DFT results

Mo₂W₂Ta in I4/mmm by EAM (force field) -> isotropic shear modulus μ (Hill approximation) 121.2 GPa, Hill Young's modulus EH 316.1 GPa, second-order elastic constant C11 423.5 GPa, second-order elastic constant C12 189.7 GPa, second-order elastic constant C13 190.9 GPa, second-order elastic constant C33 428.8 GPa
GaRb₃F₆ in P-1 by r2SCAN meta-GGA -> isotropic shear modulus μ (Hill approximation) 7.27 GPa, Hill Young's modulus EH 20.52 GPa, Poisson's ratio (Voigt–Reuss–Hill average) 0.411, longitudinal acoustic velocity (polycrystalline average) 3.457 km/s, vt (polycrystal) 1.341 km/s, Debye temperature from elastic constants 172.4 K